the gas-phase dissociative electron attachment e⁻ + SiHFClBr → SiHFBr⁻ + Cl; CCSD(T)//ωB97X-D3(BJ) (remark: not checked against measurements); thermodynamic threshold (T = 0 K) 2.61 eV
SiH3N(C(CH3)(NCH3))(CH3) on a (10-15)-oriented Ru surface; r2SCAN+rVV10//rev-vdW-DF2 (remark: the same calculation in rev-vdW-DF2 missed its lab check on binding energies); harmonic free energy of adsorption at 10 Pa and 200 °C -3.69 eV; harmonic free energy of adsorption at 10 Pa and 300 °C -3.34 eV; harmonic free energy of adsorption at 10 Pa and 400 °C -3.00 eV
diamond cubic Si (Fd-3m), H at an interstitial site adjacent to Fe at an interstitial site, net spin 2 μB at charge +1 and 3 μB at charge 0, in a metastable form at charge +1; DFT-HSE06 (remark: such values missed their lab check); emission bandwidth at 0 K for electron capture by a center of charge +1 0.11 eV
alpha-quartz SiO2 (P3221), C at an interstitial site, in its lowest form at each charge; DFT-r2SCAN (remark: not checked against measurements); relaxation volume at charge -2, Fermi level at the top of the valence band 9.7 Å^3; V_rel (q = -2, E_F = CBM) -20.2 Å^3; rate of change of the formation energy with equibiaxial tensile strain in (001), charge -2, Fermi level at the top of the valence band -82 meV/%; strain sensitivity of the defect formation energy under [100] uniaxial tensile stress, signed minimum over orientations (q = -2, Fermi level at VBM) -69 meV/%; strain coefficient of the formation energy (tension positive) for uniaxial loading along [100] with free lateral relaxation, most positive over orientations, charge -2, Fermi level at E_V -11 meV/%
reactant complex of the gas-phase oxidative addition MoCp(CO)(NO) + Si2H6 → Mo(SiH3)2Cp(CO)(NO), singlet; PBE0-D3(BJ)//ωB97X-D3(BJ) (ωB97X-V for some structures) (remark: not checked against measurements); enthalpy relative to the separated reactants at 298 K -167.1 kJ/mol
4H-SiC (P63mc), Au on the Si site, on the hexagonal site of Si, net spin 3 μB at charge 0 and 2 μB at charge -1; HISS (remark: such values missed their lab check); emission bandwidth at 0 K for electron capture by a center of charge 0 0.31 eV; PL FWHM (0 K, hole capture, initial charge -1) 0.32 eV
β-Si3N4(0001) (NH2: 6.0 nm⁻², NH: 6.0 nm⁻²), etch step (*N)2(*NH)Si(OH) + H2O(g) → (*N)2Si(OH)2···*NH2 (H2O adding across the Si-N back bond (to *NH), with a neighbouring group of the surface as the proton's relay), 1.50 nm² cell; r2SCAN+rVV10; Si–O distance of the newly created bond at the product geometry 1.76 Å; length of the new N-H bond in the product (shorter of two) 1.02 Å; length of the new N-H bond in the product (longer of two) 1.03 Å
chain-C6 adsorbed on Al/Rh-terminated RhAl(110), chain-C6: a chain of bare carbon atoms; rev-vdW-DF2 (remark: this method missed its lab check); energy of formation from CH4(g) and H2(g) 11.44 eV
H_O (one H on an O site) in amorphous In-Ga-Zn oxide with In:Ga:Zn = 5:1:3, mean over sites; r2SCAN + transition-state theory (remark: a learned potential made the glass; not checked against measurements; in r2SCAN it would probably ionise first at some sites); common logarithm of the jump frequency in s⁻¹, lowest-barrier step from H on a metal to a hydroxyl group, charge +1, 100 °C -2.3; common logarithm of the jump frequency in s⁻¹, lowest-barrier step from H on a metal to a hydroxyl group, charge +1, 250 °C 2.1; common logarithm of the jump frequency in s⁻¹, lowest-barrier step from H on a metal to a hydroxyl group, charge +1, 400 °C 4.6
Si0.5Ge0.5(100)-2×1 surface with one hydrogen atom bonded to each end of every dimer, reaction Ge-H* + BCl3 → Ge-Cl* + BHCl2, 1.22 nm² cell; ωB97M-V//r2SCAN+rVV10 (remark: r2SCAN+rVV10 missed its lab check on barriers; one random arrangement of the alloy); activation energy E_a referenced to the adsorbed state 0.60 eV; apparent activation energy relative to the separated reactants 0.24 eV
elementary step HCOOH* → HCO* + OH* on Mo(110) at an O precoverage of 10.7 nm⁻², 1.12 nm² cell; rev-vdW-DF2 (remark: this method missed its lab check on clean surfaces' barriers; the layer rearranges into a lower form than its reference; the layer has a lower arrangement that the search missed; the barrier may be far too high, as the path may not begin at the reactant's lowest pose; counts from the reactant's rearranged layer; the top may be too high, as its layer is in a higher form than the reactant's); activation barrier relative to the adsorbed reactant 0.81 eV
Al_Ru at the Σ5 (310)[001] STGB of CsCl-type RuAl, substituting for Ru 1.7 Å from the boundary plane, one antisite atom per 0.84 nm²; DFT-r2SCAN (remark: not checked against measurements); E_seg vs. substitutional solute in bulk RuAl (E_seg < 0: segregation favored) 0.06 eV
gaseous NbBr2⁻, quintet, anion of: niobium dibromide; B2GP-PLYP-D3(BJ)//ωB97X-D3(BJ) (remark: the singlet is spin-contaminated, so the true gap may differ much; a ground state's spin is unsure); ΔE_elec(singlet − quintet) 0.42 eV
a Si dangling bond (backed by two C and one N) near the interface of nitrided SiO2 on 4H-SiC(11-20), 0.6 Å into the 4H-SiC from interface 2, total charge +1, reaction: Si-H + H in a bond of the channel → bare Si + H2; DFT-r2SCAN (remark: one path at one site in one model; the bonds that change differ from those named; the same calculation in HSE06 missed its lab check); barrier for the forward reaction 0.94 eV; reverse barrier 1.02 eV; energy change of the reaction (products minus reactants) -0.09 eV
gas-phase dissociative electron attachment e⁻ + SiH3(OEt) → SiH3⁻ + OEt; CCSD(T)//ωB97X-D3(BJ) (remark: not checked against measurements; a structure keeps a stray imaginary mode); thermodynamic threshold (T = 0 K) 3.36 eV
m-HfO2, H at an interstitial site adjacent to W on the Hf site, in its lowest form at each charge; DFT-HSE06 (remark: the supercell may bias an open shell's anisotropy; not checked against measurements); slope of the defect formation energy versus biaxial strain in the (001) plane (tensile positive) for charge state 0 -22 meV/%; dE_f/dε (uniaxial stress ∥ [100], tensile ε > 0, q = 0) 16 meV/%
first-order saddle point along the gas-phase oxidative-addition pathway from RuCl2(CO)2 + NH3 to RuH(NH2)Cl2(CO)2, singlet path; ωB97X-D3(BJ); magnitude of the imaginary wavenumber 890 1/cm; net Hirshfeld charge on the first reactant moiety -0.06 e
gas-phase dissociative electron attachment e⁻ + Nb(NtBu)Cl3 → Nb(NtBu)Cl2⁻ + Cl; ωB97M-V//ωB97X-D3(BJ) (remark: not checked against measurements; a ground state's spin is unsure); thermodynamic threshold (T = 0 K) 2.82 eV
atomic Si adsorbed on the Ca/Si-terminated (001) facet of CaSi (structure type CrB), ideal cut; DFT-r2SCAN (remark: this method missed its lab check on pure metals' adatoms; a lower path may exist; uses lower magnetic states in which it wasn't relaxed; this ideal face wouldn't be stable in equilibrium); migration energy E_m for motion across [100] 1.79 eV; diffusion activation energy Q = E_f + E_m across [100], stoichiometric crystal at 300 °C 2.02 eV
ferroelectric SrBi2Ta2O9, Sb on the Sr site; DD-RSH-CAM; ε(3+/+) − E_v 1.75 eV; E_c − ε(3+/+) 2.72 eV
HF attack on a B(OH)2-NHSiH3 cluster representing SiBN with B–N bond rupture in aqueous medium, 3 further explicit waters, etchant at 1 mol/L, associative path; ωB97M-V/SMD//B3LYP-D4 (remark: this method missed its lab check); Gibbs energy of activation at 25 °C taken as the largest increase from the reactants or any preceding minimum 72.1 kJ/mol; log10 of the pseudo-first-order Eyring rate constant per bond in s⁻¹ at 25 °C and 1 mol/L etchant 0.2; log k_2 (Eyring, per bond, k_2 in M⁻¹ s⁻¹, 25 °C, infinite dilution) 0.2
gaseous BH3(OMe2)⁻, doublet, in loosely held pieces, anion of: (dimethyl ether)trihydridoboron; ωB97X-D3(BJ) (remark: the ion is at best metastable); shortest B–H interatomic distance 1.214 Å; distance between the boron and oxygen atoms 4.463 Å
wurtzite ZnO(10-10) (initially clean) at a coverage of 8.9 HBr/nm², reaction HBr(g) → HBr(surface, split or whole), 1.34 nm² cell; HSE06//r2SCAN+rVV10 (remark: not checked against measurements; a rebuilt layer, which a real surface needn't reach); mean reaction energy between zero coverage and this coverage -1.72 eV; mean energy change of the reaction on going from 6.0 nm⁻² to this coverage -1.31 eV
wz-Al0.67Sc0.33N with a cation-site B concentration of 16.7%, (0001) film at +3% biaxial strain, one quasi-random Al24Sc16B8N48 cell, single domain; DFT-PBEsol (remark: the same calculation in r2SCAN+rVV10 missed its lab check); d33,f along the film normal 21.34 pm/V